Formula; Symmetry; Case; Theory; Result
NbV3O8; C2/m, #12; -; r2SCAN-L; "D(E) averaged from about 0.4 eV below to about 0.4 eV above E_F 0.356 states/eV per atom; electron spin polarization in an energy window around E_F 67.96 %; maximum local spin moment 2.052 μB"
K2CuVS4(100) surface; Fddd, #70; 4.0 Å thick film; DFT-HSE06; maximum local spin moment 2.341 μB
La5Ir2; C2/c; (001) surface, 7.3 Å film; optB88-vdW; electron work function 2.27 eV
YB2C2(101) surface; I4/mcm, #140; 12.7 Å thick film; DFT-HSE06; electron work function 2.99 eV
Fe2Co3Pt4; C2/m, #12; Mn at the Fe position, doped with 25% manganese; DFT-PBEsol; "D(E) averaged from about 0.4 eV below to about 0.4 eV above E_F 1.063 states/eV per atom; electron spin polarization in an energy window around E_F -34.19 %; cell spin magnetic moment 24.92 μB; maximum local spin moment 3.243 μB"
PdNi4AlP; P4/mmm, #123; Cu at the Pd position, site fraction 1/4; r2SCAN+SOC; D(E) averaged from about 0.4 eV below to about 0.4 eV above E_F 0.317 states/eV per atom
In2HfSiO7; Cm; -; SevenNet-l3i5+D3(BJ) (machine-learned potential); incompressibility 110 GPa
iron tetranitride(110) surface; P-1, #2; 5.3 Å thick film; DFT-r2SCAN; γ_surf 1.66 J/m²